Computed values

Al3Sc (Pm-3m), Ti on Al's site by PBEsol (remark: not checked against measurements; it's magnetic in only some functionals) => formation energy relative to that of Ti's most stable site (extreme Al-rich limit, where a native defect costs no energy) 2.93 eV, formation energy relative to that of Ti's most stable site (extreme Sc-rich limit, where a native defect costs no energy) 0.00 eV, formation energy relative to that of Ti's most stable site (chemical potentials midway between their two extremes) 1.24 eV
tetragonal niobium trialuminide (Al3Nb) (I4/mmm, tetragonal), titanium-on-aluminum substitution, Al on 2b sites, Al3Ti prototype (D0_22) by r2SCAN (remark: not checked against measurements) => formation energy relative to that of Ti's most stable site (extreme Al-rich limit, where a native defect costs no energy) 3.33 eV, formation energy relative to that of Ti's most stable site (extreme Nb-rich limit, where a native defect costs no energy) 0.00 eV, formation energy relative to that of Ti's most stable site (chemical potentials midway between their two extremes) 1.14 eV
ZrSi2 (Cmcm), off-center Ti on Si's site, the 4c Si site whose nearest neighbor is Si at 2.39 Å by r2SCAN (remark: not checked against measurements) => formation energy relative to that of Ti's most stable site (extreme Zr-rich limit, where a native defect costs no energy) 0.00 eV, formation energy relative to that of Ti's most stable site (extreme Si-rich limit, where a native defect costs no energy) 4.32 eV, formation energy relative to that of Ti's most stable site (chemical potentials midway between their two extremes) 1.98 eV
tetragonal tungsten disilicide (WSi2) (I4/mmm, tetragonal), titanium-on-tungsten substitution by PBEsol (remark: not checked against measurements) => formation energy relative to that of Ti's most stable site (extreme W-rich limit, where a native defect costs no energy) 2.33 eV, formation energy relative to that of Ti's most stable site (extreme Si-rich limit, where a native defect costs no energy) 0.00 eV, formation energy relative to that of Ti's most stable site (chemical potentials midway between their two extremes) 0.00 eV